DFT results

Calculations on Pd5La2Ge2 (No. 123) with HSE06 hybrid DFT yield a density of states within about 0.4 eV of the Fermi level of 0.375 states/eV per atom.
Calculations on RhIr2Cr (No. 119) with HSE06 hybrid DFT (remark: doubtful: it includes the strain energy of another functional's geometry) yield a formation energy of -0.11 eV per atom.
With r2SCAN+D3(BJ), we obtain for a neutral native nitrogen interstitial in InTi4SbN2 (No. 187) (32-atom simulation cell) a density of states within about 0.4 eV of the Fermi level of 0.519 states/eV per atom.
With r2SCAN meta-GGA, we obtain for tellurium incorporated on the sulfur sublattice (3-fold site) in CuLaS2 (No. 14) (1 out of 16) a lattice constant a of 6.587 Å, a lattice constant b of 7.393 Å, a lattice constant c of 7.017 Å, a mean distance from the doped site to its 3 nearest neighbours of 2.663 Å and a change in volume per atom of 2.086 %.